Calculated properties

optB88-vdW gives FePdPtAu5 [Pmm2, #25] (remark: not the ground state) a magnetic moment per atom of 0.42 μB per atom.
LDA predicts that La2Ni3MnSi4 [P-4m2, #115] (fixed La2Ni3MnGe4 cell) has a magnetic moment per atom of 0.25 μB per atom.
r²SCAN predicts that ScHfCoZn [P4mm, #99] (AFM stacking of FM (100) layers) (remark: doubtful) has a magnetic moment per atom of 0.00 μB per atom.
r²SCAN predicts that Fe6Cu3PdNi2 [P4/mmm, #123] has a magnetic moment per atom of 1.62 μB per atom.